{"compound": "KHO", "space_group": "P2_1/c", "system": "Cs replacing K (Cs_K), 1 in 24", "method": "DD-RSH-CAM", "remark": "doubtful: the cells may differ in a second way, such as a distortion that only some of them made, so their differences needn't come from the stated change", "calculated largest gap near E_F [eV]": 8.423, "calculated E_LUMO − E_HOMO [eV]": 8.423}
{"compound": "Ga5As3Se3", "space_group": "Pmm2", "method": "HSE06", "calculated largest gap near E_F [eV]": 1.483, "calculated E_LUMO − E_HOMO [eV]": 1.483, "measured": "Ga2.5As1.5Se1.5 (alloy, sphalerite, F-43m): band gap = 1.6 eV (conductivity and Hall vs temperature)"}
{"compound": "tantalum oxide (Ta2O5)", "space_group": "Cmmm", "system": "Sn replacing Ta (Sn_Ta), 12.5% Sn", "method": "r2SCAN", "calculated largest gap near E_F [eV]": 2.889, "calculated E_LUMO − E_HOMO [eV]": 0.000, "measured": "undoped Ta2O5 (phase not stated): band gap = 3.9 eV"}
{"compound": "stannite-type Cu2CdSnSe4", "system": "Pd replacing Cu (Pd_Cu), 25% Pd", "method": "HSE06", "calculated largest gap near E_F [eV]": 0.537, "calculated E_LUMO − E_HOMO [eV]": 0.000, "measured": "undoped Cu2CdSnSe4 (I-42m): band gap = 0.9 eV"}
{"compound": "1T-TiS2", "space_group": "P-3m1", "system": "Se substituting for Ti, 1 in 9", "method": "HSE06+D3(BJ)", "calculated largest gap near E_F [eV]": 1.015, "calculated E_LUMO − E_HOMO [eV]": 1.015, "measured": "undoped TiS2 (CdI2 type, P-3m1): band gap = 0.3 eV (single crystal)"}
{"compound": "Na₂LiScCl₆", "space_group": "No. 146", "system": "neutral Sc antisite on the Na site (site 2 of 2), 40-atom cell", "method": "HSE06+SOC", "calculated largest gap near E_F [eV]": 3.714, "calculated E_LUMO − E_HOMO [eV]": 0.152, "net spin magnetization integrated over the cell [μB]": 1.999, "largest local magnetic moment (spin contribution) [μB]": 0.544, "maximum magnitude of the site-projected orbital moment [μB]": 0.219}
{"compound": "RaB2PbO6", "space_group": "R-3", "system": "Al replacing B (Al_B), 1 in 8", "method": "r2SCAN", "calculated largest gap near E_F [eV]": 2.165, "calculated E_LUMO − E_HOMO [eV]": 2.107}
{"compound": "scandium indium aluminum nitride (ScIn4AlN6)", "space_group": "C2", "system": "neutral vacant N site (Va_N) (next to 3 In and 1 Sc), 36-atom cell", "method": "HSE06", "calculated largest gap near E_F [eV]": 1.376, "calculated E_LUMO − E_HOMO [eV]": 0.401, "net spin magnetization integrated over the cell [μB]": 1, "largest local magnetic moment (spin contribution) [μB]": 0.084}
{"compound": "Rb2PdSSe", "space_group": "Imm2", "method": "HISS", "calculated largest gap near E_F [eV]": 2.464, "calculated E_LUMO − E_HOMO [eV]": 2.464}
{"compound": "SrPS3", "space_group": "P2_1/c", "method": "B3LYP", "calculated largest gap near E_F [eV]": 4.689, "calculated E_LUMO − E_HOMO [eV]": 4.689}
{"compound": "ordered AgAlS1.5Te0.5", "space_group": "C2", "method": "DD-r2SCANH", "calculated largest gap near E_F [eV]": 3.096, "calculated E_LUMO − E_HOMO [eV]": 3.096}
{"compound": "lanthanum nickel gallium oxide (La2NiGaO6)", "space_group": "C2/m", "method": "HISS", "calculated largest gap near E_F [eV]": 1.713, "calculated E_LUMO − E_HOMO [eV]": 1.713, "largest local magnetic moment (spin contribution) [μB]": 0.929}
{"compound": "cesium magnesium cadmium arsenide (CsMg2Cd2As3)", "space_group": "P4mm", "system": "neutral vacant As site (Va_As) (next to 4 Mg), 32-atom cell", "method": "r2SCAN", "calculated largest gap near E_F [eV]": 1.058, "calculated E_LUMO − E_HOMO [eV]": 0.000}
{"compound": "GaAl2PAs2", "space_group": "P3m1", "system": "Zn replacing Ga (Zn_Ga) (next to 1 As and 3 P), 1 in 8", "method": "PBEsol", "calculated largest gap near E_F [eV]": 1.200, "calculated E_LUMO − E_HOMO [eV]": 0.000}
{"compound": "orthorhombic ZnSiN2", "system": "Sb replacing N (Sb_N) (site 2 of 2), 1 in 16", "method": "HSE06", "calculated largest gap near E_F [eV]": 2.652, "calculated E_LUMO − E_HOMO [eV]": 2.652}
{"compound": "Bi2O2Se", "space_group": "I4/mmm", "system": "As replacing Bi (As_Bi), 1 in 18", "method": "HSE06", "calculated largest gap near E_F [eV]": 1.408, "calculated E_LUMO − E_HOMO [eV]": 1.408}
{"compound": "orthorhombic SnS", "space_group": "Pnma", "system": "Se replacing Sn (Se_Sn), 1 in 16", "method": "HSE06", "calculated largest gap near E_F [eV]": 1.455, "calculated E_LUMO − E_HOMO [eV]": 1.455, "measured": "undoped SnS (herzenbergite, Pnma): band gap = 1.1 eV (indirect)"}
{"compound": "ordered In0.8Al0.2P0.8Sb0.2", "space_group": "Cm", "system": "neutral vacant In site (Va_In) (site 1 of 4), 30-atom cell", "method": "HSE06", "calculated largest gap near E_F [eV]": 0.424, "calculated E_LUMO − E_HOMO [eV]": 0.000, "largest local magnetic moment (spin contribution) [μB]": 0.207}
{"compound": "H2FePO5", "space_group": "C2/c", "method": "B3LYP", "remark": "not the ground state", "calculated largest gap near E_F [eV]": 3.037, "calculated E_LUMO − E_HOMO [eV]": 3.037, "largest local magnetic moment (spin contribution) [μB]": 4.114}
{"compound": "Rb2AgCrCl6", "space_group": "Fm-3m", "system": "neutral Rb-on-Ag antisite, 40-atom cell", "method": "DD-r2SCANH", "calculated largest gap near E_F [eV]": 3.985, "calculated E_LUMO − E_HOMO [eV]": 3.985, "net spin magnetization integrated over the cell [μB]": 12, "largest local magnetic moment (spin contribution) [μB]": 3.043}
{"compound": "Sc2InAlN4", "space_group": "Cmmm", "method": "mBEEF", "calculated largest gap near E_F [eV]": 1.487, "calculated E_LUMO − E_HOMO [eV]": 1.487}
{"compound": "scheelite-type ZrGeO4", "system": "Sn replacing Ge (Sn_Ge), 1 in 4", "method": "DD-r2SCANH", "calculated largest gap near E_F [eV]": 6.655, "calculated E_LUMO − E_HOMO [eV]": 6.655}
{"compound": "ordered Cd0.4Zn0.6S", "space_group": "Cm", "system": "Al replacing Cd (Al_Cd) (site 2 of 2), 1 in 6", "method": "LDA", "calculated largest gap near E_F [eV]": 1.405, "calculated E_LUMO − E_HOMO [eV]": 0.000}
{"compound": "potassium yttrium chloride (K3YCl6)", "space_group": "R-3", "system": "I replacing Cl (I_Cl), 1 in 18", "method": "SCAN+rVV10", "calculated largest gap near E_F [eV]": 5.079, "calculated E_LUMO − E_HOMO [eV]": 5.079}